DFT results

With DFT-r2SCAN, we obtain for an interstitial S atom in hafnium titanium nitride (HfTi2N2) [No. 71] a binding energy (BE) of one additional S atom of 1.42 eV, a relaxation volume of one S interstitial of 9.4 Å^3 and a change in total magnetic moment of the cell on adding one S atom of 0.00 μB.